TiCrSb2, (10-10) film, about 14 Å thick / r2SCAN (remark: doubtful) / electron work function: 4.91 eV
CoFe(010) [Cmme], film 8.1 angstroms in thickness / PBE / electron work function: 4.83 eV
TaW, slab model of the (100) surface, thickness ≈ 8 Å, Nb substituted for the outermost Ta / PBEsol / electron work function: 3.35 eV
tantalum digermanide, slab model of the (0001) surface, thickness ≈ 9 Å, Al substituted for the outermost Ge / PBEsol / electron work function: 4.24 eV
Ge3C(100) [P-4m2], film 16.3 angstroms in thickness / PBEsol / electron work function: 4.40 eV
RuGe2, slab model of the (111) surface, thickness ≈ 14 Å, Ir substituted for the outermost Ge / LDA / electron work function: 5.88 eV
CdI2-type ferrous chloride, atomically thin sheet, 4 ML / rev-vdW-DF2 / electron work function: 5.69 eV
ilmenite nickel(II) titanate(0001) [R-3], film 18.1 angstroms in thickness / PBEsol / electron work function: 6.71 eV
Ni2CuAl3(010) [Cmmm], film 18.4 angstroms in thickness / PBE / electron work function: 4.62 eV
MoGeSi(010) [P21/m], film 3.4 angstroms in thickness / PBEsol / electron work function: 4.61 eV
TiMoNi4 [C2/m], (110) surface, 7.5 Å film / PBE / electron work function: 3.94 eV
ordered Si1.5Ge0.5C(100) [I-4m2], film 8.2 angstroms in thickness / PBE+D3(BJ) / electron work function: 4.63 eV
Ag2Cd(110) [Immm], film 9.8 angstroms in thickness / optB88-vdW / electron work function: 4.46 eV
GeSnC2 [R3m], (11-20) surface, 3.4 Å film / PBE / electron work function: 4.12 eV
PdTiMoSe6 [Cm], sheet, 2 layers / r²SCAN+rVV10 (remark: doubtful) / electron work function: 5.42 eV
TiAl2 [Cmmm], (010) surface, 6.0 Å film / LDA / electron work function: 4.47 eV